First-principles data

[HSE06 + SOC] interface of CdTe0.25S0.75 with In0.375Al0.3125Ga0.3125As (substrate: InP(110)) (remark: this method failed a lab check: barrier for electrons): Ec(In0.375Al0.3125Ga0.3125As) - Ec(CdS0.75Te0.25) = 0.251 eV
[HSE06 + SOC] In0.3125Ga0.6875As/In0.5Ga0.5P on In0.3125Ga0.6875As(001): Ec(In0.5Ga0.5P) - Ec(In0.3125Ga0.6875As) = 0.485 eV, Ev(In0.3125Ga0.6875As) - Ev(In0.5Ga0.5P) = 0.359 eV, computed band gap Eg of In0.3125Ga0.6875As = 0.793 eV, computed band gap Eg of In0.5Ga0.5P = 1.64 eV
[a dielectric-dependent hybrid + SOC] interface of LaSc0.5Al0.5O3 with Sr0.5Ba0.5GeO3 (substrate: LaGaO3(001)) (remark: this method failed a lab check: barrier for electrons): Ec(Ba0.5Sr0.5GeO3) - Ec(LaAl0.5Sc0.5O3) = -4.89 eV
[HSE06 + SOC] interface of GaSb with In0.625Al0.375As0.3125Sb0.6875 (substrate: GaSb(001)): Ec(In0.625Al0.375As0.3125Sb0.6875) - Ec(GaSb) = -0.103 eV, Ev(GaSb) - Ev(In0.625Al0.375As0.3125Sb0.6875) = 0.208 eV, computed band gap Eg of GaSb = 0.589 eV, computed band gap Eg of In0.625Al0.375As0.3125Sb0.6875 = 0.694 eV
[HSE06 + SOC] MgS0.5625Se0.3125Te0.125/Cd0.125Mg0.875Se on InP(110): Ec(Cd0.125Mg0.875Se) - Ec(MgS0.5625Se0.3125Te0.125) = -0.193 eV, Ev(MgS0.5625Se0.3125Te0.125) - Ev(Cd0.125Mg0.875Se) = 0.128 eV, computed band gap Eg of MgS0.5625Se0.3125Te0.125 = 3.22 eV, computed band gap Eg of Cd0.125Mg0.875Se = 3.16 eV
[HSE06 + SOC] InP/In0.6875Al0.3125P on AlP0.5625Sb0.4375(110): Ec(In0.6875Al0.3125P) - Ec(InP) = 0.361 eV, Ev(InP) - Ev(In0.6875Al0.3125P) = 0.268 eV, computed band gap Eg of InP = 1.43 eV, computed band gap Eg of In0.6875Al0.3125P = 2.06 eV
[HSE06 + SOC] Al0.75Ga0.25As0.9375P0.0625/AlAs on GaAs(110): Ec(AlAs) - Ec(Al0.75Ga0.25As0.9375P0.0625) = -0.120 eV, Ev(Al0.75Ga0.25As0.9375P0.0625) - Ev(AlAs) = 0.114 eV, computed band gap Eg of Al0.75Ga0.25As0.9375P0.0625 = 1.97 eV, computed band gap Eg of AlAs = 1.97 eV
[a dielectric-dependent hybrid + SOC] interface of LaScO3 with LaLuO3 (substrate: Ba0.5Sr0.5ZrO3(001)) (remark: this method failed a lab check: barrier for electrons): Ec(LaLuO3) - Ec(LaScO3) = 0.837 eV
[HSE06 + SOC] interface of GaAs with Ga0.875In0.125As (substrate: In0.125Al0.875As(001)): Ec(In0.125Ga0.875As) - Ec(GaAs) = -0.136 eV, Ev(GaAs) - Ev(In0.125Ga0.875As) = 0.0200 eV, computed band gap Eg of GaAs = 1.14 eV, computed band gap Eg of Ga0.875In0.125As = 1.02 eV
[HSE06 + SOC] interface of In0.125Al0.8125Ga0.0625As0.0625P0.9375 with In0.0625Al0.625Ga0.3125As (substrate: In0.5625Al0.4375P(001)): Ec(In0.0625Al0.625Ga0.3125As) - Ec(In0.125Al0.8125Ga0.0625As0.0625P0.9375) = 0.498 eV, Ev(In0.125Al0.8125Ga0.0625As0.0625P0.9375) - Ev(In0.0625Al0.625Ga0.3125As) = -0.406 eV, computed band gap Eg of In0.125Al0.8125Ga0.0625As0.0625P0.9375 = 1.83 eV, computed band gap Eg of In0.0625Al0.625Ga0.3125As = 1.92 eV
[HSE06 + SOC] interface of Cd0.3125Hg0.6875Te with CdTe (substrate: CdTe(001)): Ec(CdTe) - Ec(Hg0.6875Cd0.3125Te) = 0.822 eV, Ev(Hg0.6875Cd0.3125Te) - Ev(CdTe) = 0.339 eV, computed band gap Eg of Cd0.3125Hg0.6875Te = 0.105 eV, computed band gap Eg of CdTe = 1.27 eV
[HSE06 + SOC] interface of GaSb with Ga0.9375In0.0625Sb (substrate: Ga0.9375In0.0625Sb(001)): Ec(In0.0625Ga0.9375Sb) - Ec(GaSb) = -0.0712 eV, Ev(GaSb) - Ev(In0.0625Ga0.9375Sb) = 0.0113 eV, computed band gap Eg of GaSb = 0.538 eV, computed band gap Eg of Ga0.9375In0.0625Sb = 0.478 eV
[HSE06 + SOC] interface of InP0.25As0.75 with In0.5Ga0.5As0.375P0.625 (substrate: InP(001)): Ec(In0.5Ga0.5As0.375P0.625) - Ec(InAs0.75P0.25) = 0.367 eV, Ev(InAs0.75P0.25) - Ev(In0.5Ga0.5As0.375P0.625) = 0.163 eV, computed band gap Eg of InP0.25As0.75 = 0.570 eV, computed band gap Eg of In0.5Ga0.5As0.375P0.625 = 1.10 eV
[HSE06 + SOC] interface of In0.5625Al0.1875Ga0.25As0.8125P0.1875 with Ga0.375In0.625As (substrate: InP(001)): Ec(In0.625Ga0.375As) - Ec(In0.5625Al0.1875Ga0.25As0.8125P0.1875) = -0.292 eV, Ev(In0.5625Al0.1875Ga0.25As0.8125P0.1875) - Ev(In0.625Ga0.375As) = -0.190 eV, computed band gap Eg of In0.5625Al0.1875Ga0.25As0.8125P0.1875 = 1.02 eV, computed band gap Eg of Ga0.375In0.625As = 0.536 eV
[a dielectric-dependent hybrid + SOC] interface of Ba0.5Sr0.5Sn0.25Ge0.75O3 with KNbO3 (substrate: Ba0.5Sr0.5Sn0.25Ge0.75O3(001)) (remark: this method failed a lab check: barrier for electrons): Ec(KNbO3) - Ec(Ba0.5Sr0.5Sn0.25Ge0.75O3) = 0.486 eV
[HSE06 + SOC] interface of GaAs with Ga0.3125In0.6875P (substrate: AlAs(001)): Ec(In0.6875Ga0.3125P) - Ec(GaAs) = 0.00305 eV, Ev(GaAs) - Ev(In0.6875Ga0.3125P) = 0.391 eV, computed band gap Eg of GaAs = 1.27 eV, computed band gap Eg of Ga0.3125In0.6875P = 1.66 eV